DFT results

indium gallium oxide (amorphous, 1 In per 2 Ga), O atom (neighbours Ga at 1.83 Å (which has 4 O), Ga at 1.98 Å (4 O), In at 2.08 Å (6 O); 3.77 Å from the defect) at interstitial H (charge -1; as H on metal; nearest metals Ga at 1.8 Å, In at 1.9 Å, In at 2.7 Å, Ga at 2.9 Å and Ga at 3.4 Å) / DFT (r2SCAN) (remark: such values missed their lab check; a learned potential made the glass; usually not the lowest form at this charge) / nuclear quadrupole coupling constant C_Q of ¹⁷O: 5.46 MHz / EFG tensor asymmetry: 0.72
CH₃C(CH)OH* → CH₃C(C)OH* + H* on Ru/Si-terminated RuSi(110) with the CsCl structure / harmonic transition-state theory on r2SCAN+rVV10//rev-vdW-DF2 (remark: the same calculation in rev-vdW-DF2 missed its lab check on barriers) / log10(k_1/s⁻¹), forward step, T = 200 °C: 11.1 / log10(k_1/s⁻¹), forward step, T = 300 °C: 11.5 / log10(k_1/s⁻¹), forward step, T = 400 °C: 11.7 / lg(k_rev/s⁻¹) at 300 °C, site-normalised, unit coverages: 9.6
N adlayer on the Si-terminated CoSi₂(111) surface, simulation cell of 1.12 nm² in the surface plane / optB88-vdW//rev-vdW-DF2 (remark: not checked against measurements; the surface itself rearranges; lies above a mixture of thinner and denser layers in rev-vdW-DF2) / mean formation energy per adsorbate at 3.6 per nm², against N₂(g): 0.09 eV
H-terminated Si(110) (one H per top-layer Si atom), F atom (in CHF2; bonded to C; one of 2 alike) of reacted CF2 (turned into CHF2 (with H from the slab, on Si)), surface coverage 0.80 nm⁻² / r2SCAN ΔSCF on r2SCAN+rVV10 geometries (remark: other products may be lower) / F 1s XPS binding energy referred to the vacuum level of the surface before adsorption and calibrated to a single measured peak: 691.15 eV
monoclinic hafnium oxide, complex formed by a carbon dopant on an oxygen site and a zirconium dopant on a hafnium site, charge -2, on the O site with 4 Hf at 2.14 to 2.25 Å, atom: C with 1 Zr at 2.10 Å, 3 Hf at 2.10 to 2.16 Å and 3 O at 2.64 to 2.73 Å, part of the defect / r2SCAN ΔSCF (remark: such values missed their lab check; less sure, as charge may have moved towards the hole) / C 1s core-level binding energy shift relative to interstitial C in charge state +4: -12.34 eV / core-hole screening contribution to the C 1s binding-energy shift with respect to the carbon interstitial with charge +4: -1.54 eV
NH₂/NH-terminated amorphous Si₃N₄ (4.3 NH₂/nm², 4.3 NH/nm²), reaction N-H* + Mo(cht)(CO)3 → N-Mo(CO)3(cht·H)* (Mo(cht)(CO)3 = tricarbonyl(cycloheptatriene)molybdenum), lateral cell area: 1.16 nm² / optB88-vdW//r2SCAN+rVV10 (remark: not checked against measurements; its edge-sharing tetrahedra may be unusually reactive; one patch of a glass that a learned potential made; the slab has a lower form) / reaction energy before product desorption, relative to the separated reactants: 0.13 eV
amorphous InGaZnO₄ cooled from the melt at 270 K/ps, In atom (bonded to 4 O; to 5 O without the defect; 2.36 Å from the defect) at an O vacancy holding one H (charge -1; as H on metal; the missing O was bonded to 2 In and 2 Ga; nearest metals Ga at 2.1 Å, In at 2.4 Å, Ga at 2.4 Å, In at 2.8 Å and In at 3.2 Å) / DFT (r2SCAN) (remark: not checked against measurements; a learned potential made the glass; it may ionize in a larger cell; metals trap two of the electrons, and in HSE06 such forms are almost never as stable as charge +1; includes a lasting rearrangement of the glass; without the cell's charged background, about 0.2 eV higher per unit of positive charge; with the core hole its sign may differ) / In 1s binding energy shift in the initial-state approximation, relative to the In mean in the pristine film: 0.43 eV / In 1s binding energy shift in the initial-state approximation, relative to the same atom without the defect: 0.24 eV
amorphous In-Ga-Zn oxide (In:Ga:Zn = 10:1:1), In atom (bonded to 5 O; 3.53 Å from the defect) at an O vacancy (charge 0; the missing O was bonded to 3 In; nearest metals In at 1.5 Å, In at 1.9 Å, In at 2.6 Å, In at 3.0 Å and In at 3.5 Å) / DFT (r2SCAN) (remark: such values missed their lab check, which had only other elements; a learned potential made the glass) / ¹¹⁵In nuclear quadrupole coupling constant (C_Q): -268 MHz / EFG tensor asymmetry: 0.25